Computed values

compound, system, method, remark, segregation energy from a substitutional site in bulk CoSi2 (negative if bound) [eV]
chlorine substituting for cobalt at the coincidence interface between Si-terminated CoSi₂(111) and Ta-terminated WC-type TaN(0001), "most open Co site substituted (one solute per 0.86 nm²), 7:12 commensurate cells, misorientation 10.9°, TaN strains -2.2% and -2.2%", DFT (r2SCAN), "not checked against measurements; an idealized interface, with no sites tried inside the TaN", -0.21
Cu_Si substitutional defect at the coincidence-site-lattice interface of Si-terminated CoSi₂(111) and Ru(0001), "interface of 7:13 surface cells, lattices rotated 5.2° relative to each other, Ru strain components 2% and 2%, one Si atom per 0.86 nm² replaced by the solute at 1.0 Å from the interface", DFT (r2SCAN), "not checked against measurements; an idealized interface, with no sites tried inside the Ru", 0.25
substitutional P on the Co site at the Σ3 (112)[11̄0] symmetric tilt grain boundary in CoSi₂ (fluorite structure), "Co substitutional site, 2.0 Å off the boundary plane, 1 solute/1.04 nm²", DFT (r2SCAN), not checked against measurements, 0.72